Calculated properties

r2SCAN+rVV10 run on monoclinic TlHgO in No. 12 finished: conduction-band effective mass along b = 0.15 mₑ, effective electron mass at 15° to the a direction = 0.25 mₑ, electron effective mass at 15° from the normal to the ab plane = 0.49 mₑ
DFT (r2SCAN) run on orthorhombic La6Ag5Al in No. 65 finished: bulk elastic modulus = 53 GPa
DFT (r2SCAN) run on monoclinic Na3Cd2TcO6 in No. 12 finished: mean Na Bader volume = 8.0 Å3, mean Cd Bader volume = 14.6 Å3, mean Tc Bader volume = 9.8 Å3, mean O Bader volume = 14.1 Å3
DFT (r2SCAN) run on Ruddlesden-Popper Ca4Ti3O10 finished: mean atoms-in-molecules (AIM) charge on Ca = 1.59 e, mean atoms-in-molecules (AIM) charge on Ti = 2.33 e, mean atoms-in-molecules (AIM) charge on O = -1.34 e